clean Cu(111), reaction Ru(tmm)(CO)3 → Ru(tmm)(CO)2* + CO* (Ru(tmm)(CO)3 = tricarbonyl(trimethylenemethane)ruthenium) at a full inhibitor layer of trichloro(propyl)silane (bound by Si(nPr)Cl3 → SiC3H7Cl2* + Cl*; 2.0 per nm²), 1.48 nm² cell by rev-vdW-DF2//r2SCAN+rVV10 (remark: not checked against measurements; a spectator ligand has slipped on or left its metal; the inhibitors move aside, over an unknown barrier) -> apparent activation energy relative to the separated reactants 1.69 eV, ΔE‡ (from the adsorbed state) 2.16 eV, E_TS(inhibited) − E_TS(uninhibited), each at its best site 1.75 eV, reaction energy before product desorption, relative to the separated reactants 1.66 eV
clean W(110), reaction Hf(OtBu)4 → Hf(OtBu)3* + OtBu* (Hf(OtBu)4 = tetrakis(tert-butoxo)hafnium) at a full inhibitor layer of ethanol (bound by EtOH → C2H5O* + ½ H2; 6.7 per nm²), less one molecule per cell,, 1.48 nm² cell by rev-vdW-DF2//r2SCAN+rVV10 (remark: not checked against measurements; a higher saddle may lie on the way; an inhibitor lifts off the surface, over an unknown barrier; from a constrained structure, not a true saddle; includes a rearrangement of the surface; the inhibitors move aside, over an unknown barrier; the reference layer relaxed to a lower form) -> apparent activation energy relative to the separated reactants 1.37 eV, ΔE‡ (from the adsorbed state) 2.16 eV, E_TS(inhibited) − E_TS(uninhibited), each at its best site 3.60 eV
amorphous HfO2 with 6.7×10¹⁴ OH/cm², reaction O-H* + Hf(NMe2)4 → O-Hf(NMe2)3* + HNMe2 (Hf(NMe2)4 = tetrakis(dimethylamido)hafnium) at a full inhibitor layer of butylphosphonic acid (bound by BuPO3H2 + OH* → PC4H10O3* + H2O; 3.3 per nm²), less one molecule per cell,, 1.19 nm² cell by rev-vdW-DF2//r2SCAN+rVV10 (remark: not checked against measurements; one patch of a glass that a learned potential made) -> apparent activation energy relative to the separated reactants -0.66 eV, ΔE‡ (from the adsorbed state) 0.20 eV, E_TS(inhibited) − E_TS(uninhibited), each at its best site 1.01 eV
bare Mo(110), reaction Hf(NMe2)4 → C8H23HfN4* + H* (by C-H scission; Hf(NMe2)4 = tetrakis(dimethylamido)hafnium) at a full inhibitor layer of 3-hexyne (bound by hexyne → C6H9* + ½ H2; 3.3 per nm²), 1.54 nm² cell by optB88-vdW//r2SCAN+rVV10 (remark: not checked against measurements) -> apparent activation energy relative to the separated reactants 1.61 eV, ΔE‡ (from the adsorbed state) 2.53 eV, E_TS(inhibited) − E_TS(uninhibited), each at its best site 4.39 eV
clean Ru(0001), reaction [C2H5S]* + HfCl4 → Cl* + [C2H5S]HfCl3 at a full inhibitor layer of diethyl sulfide (bound by Et2S → C2H5S* + C2H5*; 2.5 per nm²), 1.57 nm² cell by rev-vdW-DF2//r2SCAN+rVV10 (remark: not checked against measurements; from a constrained structure, not a true saddle; the products lie above the transition state) -> apparent activation energy relative to the separated reactants 0.54 eV
amorphous SiO2 with 4.1×10¹⁴ OH/cm², reaction O-H* + Zr(NMe2)4 → O-Zr(NMe2)3* + HNMe2 (Zr(NMe2)4 = tetrakis(dimethylamido)zirconium) at a full inhibitor layer of (dimethylamino)trimethylsilane (bound by SiMe3(NMe2) + H* → SiC3H9* + C2H7N; 2.8 per nm²), less one molecule per cell,, 1.45 nm² cell by HSE06-D3(BJ)//r2SCAN+rVV10 (remark: not checked against measurements; from a constrained structure, not a true saddle; one patch of a glass that a learned potential made; the slab has a lower form) -> apparent activation energy relative to the separated reactants -0.55 eV, ΔE‡ (from the adsorbed state) 0.30 eV
clean (100) surface of TiN, reaction Ru(EtCp)(dmpd) → Ru(dmpd)* + EtCp* (Ru(EtCp)(dmpd) = (2,4-dimethylpentadienyl)(ethylcyclopentadienyl)ruthenium) at a full inhibitor layer of acetylacetone (enol) (bound by Hacac → C5H7O2* + ½ H2; 3.4 per nm²), 1.78 nm² cell by rev-vdW-DF2//r2SCAN+rVV10 (remark: not checked against measurements; a surface atom is drawn up, over an unknown barrier; from a constrained structure, not a true saddle; its electronic state is in doubt) -> apparent activation energy relative to the separated reactants 5.28 eV, ΔE‡ (from the adsorbed state) 5.79 eV, E_TS(inhibited) − E_TS(uninhibited), each at its best site 4.66 eV
amorphous Al2O3 with 7.2×10¹⁴ OH/cm², reaction GaMe3 → GaMe2* + Me* (GaMe3 = trimethylgallium), 1.11 nm² cell by optB88-vdW//r2SCAN+rVV10 (remark: r2SCAN+rVV10 missed its lab check on barriers; one patch of a glass that a learned potential made; other bonds change too; the slab has a lower form) -> apparent activation energy relative to the separated reactants 0.38 eV
non-crystalline Si3N4 with 4.3 surface NH2 and 4.3 surface NH per square nanometer, reaction [C2H3O2]* + HfCp(NMe2)3 → NMe2* + [C2H3O2]Hf(C5H5)(NMe2)2 (HfCp(NMe2)3 = (cyclopentadienyl)tris(dimethylamido)hafnium) at a full inhibitor layer of acetic acid (bound by AcOH + NH2* → C2H3O2* + NH3; 4.3 per nm²), less one molecule per cell,, 1.16 nm² cell by ωB97M-V//r2SCAN+rVV10 (remark: not checked against measurements; from a constrained structure, not a true saddle; its edge-sharing tetrahedra may be unusually reactive; one patch of a glass that a learned potential made; the slab has a lower form) -> apparent activation energy relative to the separated reactants 0.44 eV, ΔE‡ (from the adsorbed state) 1.54 eV
a-SiBCN containing 8 at.% H (Si28B24N54C8H10 cell), reaction B-N + NH3 → B-NH2 + H-N of one molecule with one B-N bond, at one 1.51 Å bond picked for a low product, with the attacked B bonded to 3 N, and the leaving N to 1 B and 2 Si at angles of 96° and 105° to the bond by r2SCAN+rVV10 (remark: barely checked against measurements; the glass is a bond-switching model; other bonds change too; this glass's gap and easiest reactions may be those of defects; probably about 0.2 eV too low, to judge by coupled cluster on molecules; the search may have missed a lower form) -> ΔE‡ (relative to the separated gas molecule and glass) 6.35 eV, transition-state energy above the molecule's lowest state beside the bond 7.01 eV
amorphous-phase InGaZnO4, reaction Zn-O + H2O → Zn-OH + H-O of one molecule with one Zn-O bond, lowest found in a search over such bonds by r2SCAN on r2SCAN+rVV10 geometries (remark: barely checked against measurements; a learned potential made the glass; probably about 0.2 eV too low, to judge by coupled cluster on molecules; the search is unsure in glasses with a metal; the molecule may have easier ways to react; the attacked bond doesn't fully break) -> ΔE‡ (relative to the separated gas molecule and glass) 0.13 eV
SiOₓ glass (x = 1.75, simulated as Si40O70), reaction Si-Si + HF → Si-F + H-Si of one molecule with one Si-Si bond, at one 2.37 Å bond picked for a low transition state, with the attacked Si bonded to 3 O and 1 Si, and the leaving Si to 3 O and 1 Si at angles of 107°, 110° and 112° to the bond by r2SCAN+rVV10 (remark: barely checked against measurements; the glass is a bond-switching model; other bonds change too; probably about 0.2 eV too low, to judge by coupled cluster on molecules; the highest of 2 saddles; a higher saddle may lie on the way) -> ΔE‡ (relative to the separated gas molecule and glass) 0.98 eV, transition-state energy above the molecule's lowest state beside the bond 1.51 eV
hydroxylated m-ZrO2(-111) with 4.5 bridging OH/nm², reaction O-H* + RuO4 → O-RuO3(OH)*, 1.33 nm² cell by r2SCAN+rVV10 (remark: this method missed its lab check on barriers) -> apparent activation energy relative to the separated reactants -0.43 eV
Cu2O(100) with 5.6 bridging OH per nm² (a model of copper's native oxide), reaction O-H* + MoOF4 → O-MoOF3* + HF, 1.43 nm² cell by optB88-vdW//r2SCAN+rVV10 (remark: r2SCAN+rVV10 missed its lab check on barriers; a lower path may exist) -> apparent activation energy relative to the separated reactants -0.75 eV
fluorosilicate glass (SiOF) with 7% F (modelled as Si36F8O68), reaction Si-O + NH3 → Si-NH2 + H-O of one molecule with one Si-O bond, at one 1.61 Å bond picked for a low transition state, with the attacked Si bonded to 1 F and 3 O, and the leaving O to 2 Si at an angle of 135° to the bond by PBE0-D3(BJ) on r2SCAN+rVV10 geometries (remark: barely checked against measurements; the glass is a bond-switching model; probably about 0.2 eV too low, to judge by coupled cluster on molecules) -> ΔE‡ (relative to the separated gas molecule and glass) 0.71 eV
OSG (SiCOH) with a Si-CH2-Si to Si-O-Si ratio of 1:3 (Si32C16O48H32 cell), reaction Si-O + HF → Si-F + H-O of one molecule with one Si-O bond, at one 1.62 Å bond picked for a low transition state, with the attacked Si bonded to 3 O and 1 C, and the leaving O to 2 Si at an angle of 127° to the bond by PBE0-D3(BJ) on r2SCAN+rVV10 geometries (remark: barely checked against measurements; the glass is a bond-switching model; probably about 0.2 eV too low, to judge by coupled cluster on molecules; the attacked bond doesn't fully break) -> ΔE‡ (relative to the separated gas molecule and glass) 0.59 eV, transition-state energy above the molecule's lowest state beside the bond 1.11 eV